Computed values

Crystal & Functional & Remark & Result \\
\hline
Hg$_{0.5}$Zn$_{0.5}$S$_{0.3125}$Se$_{0.6875}$–In$_{0.9375}$Ga$_{0.0625}$P$_{0.9375}$Sb$_{0.0625}$ heterointerface on InP(110) & HSE06+SOC & this method failed a lab check: barrier for electrons & conduction band step from Hg$_{0.5}$Zn$_{0.5}$S$_{0.3125}$Se$_{0.6875}$ to In$_{0.9375}$Ga$_{0.0625}$P$_{0.9375}$Sb$_{0.0625}$ 0.459 eV \\
Ga$_2$AsSb (001) with an Y$_3$Si$_5$ overlayer & r2SCAN & - & interface energy E$_{int}$ 0.58 J m⁻² \\